In-Ga-Zn oxide (amorphous, 4:1:1 metal atomic ratio), O atom (bonded to 2 In and 2 Ga at 1.83 to 2.45 Å), defect-free, quenched sample 6 by HSE06 on r2SCAN geometries (remark: such values missed their lab check; a learned potential made the glass) -> quadrupole coupling C_Q of ¹⁷O -3.71 MHz